Computed values

Q: What does r²SCAN+rVV10 with PBEsol's Born charges and ε∞ give for the RP-type layered perovskite Sr₄Ti₃O₁₀ ((001) film clamped to the lattice of SrMoO3, space group Aea2, the ideal Ruddlesden-Popper cell's axes a ≤ b, single domain at 0 K and fixed strain) (remark: this method missed its lab check; the cell is polar, so this may be a frozen ferroelectric's response; its symmetry isn't settled)?
A: The lowest principal static permittivity is 30.3, the middle principal static permittivity is 81.2 and the highest principal static permittivity is 154.